Calculated properties

Crystal; Space group; Theory; Shear modulus μ [GPa]; Modulus of elasticity in tension [GPa]; ν; D_calc [g/cc]; Hydrostatic bulk modulus [GPa]; Universal anisotropy index (5G_V/GR + KV/KR − 6)
W₂Cr₃Fe; R-3m; DFT (r2SCAN); 103; 274; 0.33; 12.5; 275; 0.19
RbAu₄In₂; I4/mcm; DFT (r2SCAN); 19.6; 53.5; 0.36; 11; 57.4; 1.1
Ti₆IrAs₂; P-62m; DFT (r2SCAN); 74.3; 190; 0.28; 7.17; 142; 0.31
La₂AuGa₁₀; I4/mmm; DFT (r2SCAN); 34.8; 91.1; 0.31; 7.49; 78.8; 1.5